4H-SiC, (Cl_C–Ti_Si) defect complex, 4H polytype, charge 0, spin 1/2, on the quasi-cubic site of C and the quasi-cubic site of Si, about Cs symmetry, nucleus: Si with 4 C at 1.84 to 1.94 Å, 2.7 Å from the atom with the most spin, mean of 2 alike
functional: PBEsol on HSE06 geometries
remark: the ground state is unsure; the isotropic part lacks core polarization
isotropic part of the ²⁹Si hyperfine tensor: -32.3 MHz
axial spin-dipolar term b of the ²⁹Si A-tensor (A∥ = a_iso + 2b): -0.75 MHz